DFT results

NbRuAl (P-6m2) by rev-vdW-DF2 -> volume 15.7 Å³ per atom
SrCaAu2Zn (Imm2), +2% uniaxial strain along [001] by AM05 -> volume 24.3 Å³ per atom
Al2PtRh (Cmmm, no. 65) by GGA-PBEsol -> volume 13.7 Å³ per atom
Al2GaN4Sc (Pmm2, no. 25) by GGA-PBEsol -> volume 11.6 Å³ per atom
CoCrFeSn (F-43m, no. 216) by PET-OMat-S (machine-learned potential) -> volume 13.3 Å³ per atom
AlPbSc3 (Pm-3m, no. 221) by PET-OMAD-S (machine-learned potential) -> volume 25.9 Å³ per atom
Au3Ga3SSe5 (Cm, no. 8) by rVV10 -> volume 25.7 Å³ per atom
stannite Cu2HgS4Sn by mBEEF -> volume 21.6 Å³ per atom
HfNbNi (P4/nmm, no. 129) by r²SCAN -> volume 16.7 Å³ per atom
BaN2Ti (I-42d, no. 122) by optB88-vdW -> volume 17.5 Å³ per atom
NbTa5 (P4/mmm, no. 123) by HSE -> volume 18.1 Å³ per atom
Mg2Pb2S5Sn (R3m, no. 160), 2 GPa by r2SCAN+SOC -> volume 21.9 Å³ per atom